{"compound": "am-InGaZnO4", "system": "O atom (bonded to 3 In and 1 Zn; 2.82 Å from the defect) at an O vacancy (charge 0; the missing O was bonded to 3 In and 1 Ga; nearest metals Ga at 1.4 Å, In at 1.9 Å, In at 2.2 Å, In at 2.6 Å and Ga at 3.4 Å)", "method": "LAK on r²SCAN geometries", "remark": "such values missed their lab check; a learned potential made the glass", "quadrupole coupling C_Q of ¹⁷O [MHz]": 3.42}